Calculated properties

S at the P site of monolayer black phosphorus (free-standing) by HSE06 hybrid DFT (remark: not checked against measurements) => formation energy when neutral (from α-S and black P) 0.93 eV, formation energy when neutral (with P from the monolayer itself and the rest from the elements) 0.94 eV
a vacancy of S beside a vacancy of S in the same plane in free-standing monolayer 1T-ZrS2 by r²SCAN+rVV10 (remark: depends on the cell's size; not checked against measurements) => neutral formation energy referenced to α-S 6.77 eV, neutral defect formation energy (Zr-rich) 1.58 eV, neutral defect formation energy (S-rich) 6.77 eV
vacancy–substitutional complex V_Se–Ta_Mo in a freestanding 2H-MoSe2 sheet by r²SCAN+rVV10 (remark: not checked against measurements) => formation energy when neutral (from bcc Ta, bcc Mo and solid Se) 2.49 eV
1T-PtSe2 (monolayer, free-standing), defect: Au adatom by HSE06 hybrid DFT (remark: a hybrid suits the metal reservoir poorly; not checked against measurements) => neutral defect formation energy referenced to fcc Au 2.00 eV